Computed values

Within r²SCAN ΔSCF on r²SCAN+rVV10 geometries, an In atom (bonded to 3 Cl, and to O of the surface) of intact adsorbed InCl3 on α-quartz SiO₂(0001) with a geminal silanol surface concentration of 9.7 × 10¹⁴ cm⁻² (adsorbed at an areal density of 0.70/nm²) (remark: its lab check passed, but had no case like this; its calibration, in a metal, may not carry over) is found to have an In 3d5/2 binding energy (referenced to the vacuum level of the adsorbate-free surface, calibrated to one measured line) of 451.68 eV. Within PBEsol ΔSCF on r²SCAN+rVV10 geometries, an In atom (bonded to 3 C, and to O of the surface) of intact adsorbed InMe3 on bare TiO₂ anatase (101) surface (adsorbed at an areal density of 0.86/nm²) (remark: its lab check passed, but had no case like this; its calibration, in a metal, may not carry over) is found to have an In 3d5/2 binding energy (referenced to the vacuum level of the adsorbate-free surface, calibrated to one measured line) of 448.94 eV. Within r²SCAN ΔSCF on r²SCAN+rVV10 geometries, a surface In atom (bonded to 3 P, and to Si of the adsorbate; 0.2 Å below the adsorbate-free surface's top heavy atom) beside the adsorbed product of the step Si2Cl6 → SiCl3* + SiCl3* (SiCl3 = trichlorosilyl) on pristine InP(110) (adsorbed at an areal density of 0.68/nm²) (remark: its lab check passed, but had no case like this; its calibration, in a metal, may not carry over; the product may have lower forms) is found to have an In 3d5/2 binding energy (referenced to the vacuum level of the adsorbate-free surface, calibrated to one measured line) of 449.29 eV. Within PBEsol ΔSCF on r²SCAN+rVV10 geometries, a surface In atom (bonded to 5 O, and to N of the adsorbate; 1.6 Å below the adsorbate-free surface's top heavy atom) beside the adsorbed product of the step O-H* + ZrCp(NMe2)3 → O-Zr(C5H5)(NMe2)2* + HNMe2 on hydroxylated bixbyite In2O3(111), with 3.4 bridging OH per nm² (coverage 0.56 per nm²) (remark: its lab check passed, but had no case like this; its calibration, in a metal, may not carry over; the product may have lower forms) is found to have an In 3d5/2 binding energy (referenced to the vacuum level of the adsorbate-free surface, calibrated to one measured line) of 448.35 eV.